DFT results

Within rev-vdW-DF2, Ta(CH3O)5(NH3)* → Ta(CH3O)5(NH2)* + H* on the N-terminated ε-TaN(10-11) surface (remark: the barrier may be too low, as DFT didn't follow the whole path) is found to have a N-H bond length in the transition state (breaking bond) of 1.52 angstrom, an imaginary frequency of the transition state (magnitude, rigid slab) of 309 cm^-1, a net Bader charge of the adsorbate at the transition state of -0.58 e and a ΔZPE‡ (forward) of -0.13 eV.